Calculated properties

According to r2SCAN+SOC, NbPd3 (P63/mmc) has a near-Fermi-level density of states (DOS, window half-width ≈ 0.2 eV) of 0.530 states/eV per atom.
At the GGA-PBEsol level, Au2SiSb (R-3m) shows a near-Fermi-level density of states (DOS, window half-width ≈ 0.2 eV) of 0.399 states/eV per atom, a mean magnitude of the group velocity on the Fermi surface of 10.59 10⁵ m/s, a directionally averaged bare plasma frequency of 8.415 eV, an in-plane Drude plasma frequency of 8.734 eV, a free-carrier plasma energy in the c direction of 7.737 eV and a product of resistivity and electron mean free path, averaged over directions of 8.382 10⁻¹⁶ Ω m².
At the rev-vdW-DF2 level, LaCuTe (P-6m2) shows a near-Fermi-level density of states (DOS, window half-width ≈ 0.2 eV) of 0.207 states/eV per atom.
At the HSE level, In6Pd (P4/mmm) shows a near-Fermi-level density of states (DOS, window half-width ≈ 0.2 eV) of 0.381 states/eV per atom.
At the GGA-PBEsol level, InLi2Pt (P4/mmm) shows a near-Fermi-level density of states (DOS, window half-width ≈ 0.2 eV) of 0.347 states/eV per atom, a mean magnitude of the group velocity on the Fermi surface of 8.066 10⁵ m/s, a GH of 31.89 GPa, a Young's modulus E in the Hill approximation of 82.75 GPa, an elastic constant C11 of 123.2 GPa and an elastic constant C12 of 91.04 GPa.
At the GGA-PBEsol level, B19 MoRh (Pmma) shows a near-Fermi-level density of states (DOS, window half-width ≈ 0.2 eV) of 0.772 states/eV per atom and a mean magnitude of the group velocity on the Fermi surface of 5.218 10⁵ m/s.
At the vdW-DF3-opt1 level, Ga3ZnY (I4mm) shows a near-Fermi-level density of states (DOS, window half-width ≈ 0.2 eV) of 0.211 states/eV per atom.
According to r²SCAN, Cu3SbTe4 (I-42m) has a near-Fermi-level density of states (DOS, window half-width ≈ 0.2 eV) of 0.295 states/eV per atom.
At the GGA-PBEsol level, FeSi (Pm-3m) (+3% biaxial strain in the (001) plane) shows a near-Fermi-level density of states (DOS, window half-width ≈ 0.2 eV) of 0.400 states/eV per atom, an energy difference ΔE with respect to the unstrained lattice of 29.14 meV/atom and an average in-plane stress (σxx + σyy)/2 (tensile > 0) of 14.44 GPa.
According to MS2, L12-ordered CuAu3 (under +1.2% shear between [110] and [001]) (remark: doubtful: the k-mesh, or the interpolation on it, may be too coarse) has a near-Fermi-level density of states (DOS, window half-width ≈ 0.2 eV) of 0.311 states/eV per atom and a mean magnitude of the group velocity on the Fermi surface of 8.397 10⁵ m/s.
According to HSE, V3Ti (Fm-3m) has a near-Fermi-level density of states (DOS, window half-width ≈ 0.2 eV) of 1.355 states/eV per atom and a mean magnitude of the group velocity on the Fermi surface of 4.162 10⁵ m/s.
According to HSE, Rh2B (Pnnm) has a near-Fermi-level density of states (DOS, window half-width ≈ 0.2 eV) of 0.520 states/eV per atom.
At the PBEsol+SOC level, Ti2CuAl3 (R-3m) (+2.25% biaxial strain in the (11-20) plane) shows a near-Fermi-level density of states (DOS, window half-width ≈ 0.2 eV) of 0.956 states/eV per atom, a largest atomic spin magnetic moment of 0.229 μB and a maximum absolute local orbital moment of 0.003 μB.
According to GGA-PBEsol, SnAu2Y2 (Immm) has a near-Fermi-level density of states (DOS, window half-width ≈ 0.2 eV) of 0.691 states/eV per atom, a directionally averaged bare plasma frequency of 4.264 eV and a product of resistivity and electron mean free path, averaged over directions of 15.59 10⁻¹⁶ Ω m².
According to SCAN+rVV10, Al3Cu2PdZr2Sc (Amm2) has a near-Fermi-level density of states (DOS, window half-width ≈ 0.2 eV) of 0.633 states/eV per atom.
At the r²SCAN level, TiGeSi (Imm2) shows a near-Fermi-level density of states (DOS, window half-width ≈ 0.2 eV) of 0.469 states/eV per atom, a mean magnitude of the group velocity on the Fermi surface of 6.316 10⁵ m/s, a directionally averaged bare plasma frequency of 6.201 eV and a product of resistivity and electron mean free path, averaged over directions of 9.441 10⁻¹⁶ Ω m².
According to HISS, Pd3Al (Pm-3m) has a near-Fermi-level density of states (DOS, window half-width ≈ 0.2 eV) of 0.462 states/eV per atom and a mean magnitude of the group velocity on the Fermi surface of 5.114 10⁵ m/s.
At the optB86b-vdW level, ordered Zr0.5Ti1.5N (Amm2) shows a near-Fermi-level density of states (DOS, window half-width ≈ 0.2 eV) of 0.510 states/eV per atom.
According to r²SCAN, LaCuO3 (R-3c) (-1.2% uniaxial strain along [0001]) has a near-Fermi-level density of states (DOS, window half-width ≈ 0.2 eV) of 0.254 states/eV per atom, an energy difference ΔE with respect to the unstrained lattice of 1.152 meV/atom and a longitudinal stress in uniaxial tension (+) or compression (−) of -2.679 GPa.
According to r²SCAN, ordered Ta1.5Nb0.5Cr (P4/mmm) (cell parameters taken from Ta3NbMo2) has a near-Fermi-level density of states (DOS, window half-width ≈ 0.2 eV) of 1.192 states/eV per atom.
At the r²SCAN level, Ir5Tl (Cmmm) shows a near-Fermi-level density of states (DOS, window half-width ≈ 0.2 eV) of 1.046 states/eV per atom.
At the r2SCAN+SOC level, AuTa4 (Fmmm) (ε_biax = -2% in the (010) plane) shows a near-Fermi-level density of states (DOS, window half-width ≈ 0.2 eV) of 0.860 states/eV per atom.
According to WC, CoPtB2 (Amm2) has a near-Fermi-level density of states (DOS, window half-width ≈ 0.2 eV) of 0.434 states/eV per atom and a mean magnitude of the group velocity on the Fermi surface of 3.923 10⁵ m/s.
At the WC level, Ag2RuSc3 (P4/mmm) shows a near-Fermi-level density of states (DOS, window half-width ≈ 0.2 eV) of 0.696 states/eV per atom.
At the GGA-PBEsol level, HfZr2 (P-62m) shows a near-Fermi-level density of states (DOS, window half-width ≈ 0.2 eV) of 1.005 states/eV per atom.
According to HSE, Ga6AuLa (P4/mmm) (ε_biax = -1% in the (100) plane) has a near-Fermi-level density of states (DOS, window half-width ≈ 0.2 eV) of 0.189 states/eV per atom, an energy difference ΔE with respect to the unstrained lattice of 1.533 meV/atom and an average in-plane stress (σxx + σyy)/2 (tensile > 0) of -1.430 GPa.
At the LDA level, MgTl2Te4 (R-3m) shows a near-Fermi-level density of states (DOS, window half-width ≈ 0.2 eV) of 0.197 states/eV per atom.
At the r²SCAN level, Ni5Pt (P-6m2) (ε_biax = -1.5% in the (0001) plane) shows a near-Fermi-level density of states (DOS, window half-width ≈ 0.2 eV) of 1.338 states/eV per atom, a spin polarisation of the electronic states near the Fermi level of -77.89 %, a largest atomic spin magnetic moment of 0.869 μB, an energy difference ΔE with respect to the unstrained lattice of 7.222 meV/atom and an average in-plane stress (σxx + σyy)/2 (tensile > 0) of -6.952 GPa.
According to r²SCAN, IrAl2 (C2/m) has a near-Fermi-level density of states (DOS, window half-width ≈ 0.2 eV) of 0.345 states/eV per atom, a directionally averaged bare plasma frequency of 4.882 eV and a product of resistivity and electron mean free path, averaged over directions of 13.94 10⁻¹⁶ Ω m².
According to HSE, CdPdInBa (R3m) has a near-Fermi-level density of states (DOS, window half-width ≈ 0.2 eV) of 0.541 states/eV per atom, a mean magnitude of the group velocity on the Fermi surface of 5.367 10⁵ m/s, a GH of 18.23 GPa, a Young's modulus E in the Hill approximation of 47.54 GPa, an elastic constant C11 of 84.71 GPa and an elastic constant C12 of 45.65 GPa.
At the HSE level, Ti2MoAlN2 (Imm2) (at 16 GPa) shows a near-Fermi-level density of states (DOS, window half-width ≈ 0.2 eV) of 0.448 states/eV per atom.
At the r2SCAN+SOC level, Rh7Ti (Fm-3m) (ε_biax = +3% in the (001) plane) shows a near-Fermi-level density of states (DOS, window half-width ≈ 0.2 eV) of 0.925 states/eV per atom, an energy difference ΔE with respect to the unstrained lattice of 29.89 meV/atom and an average in-plane stress (σxx + σyy)/2 (tensile > 0) of 10.93 GPa.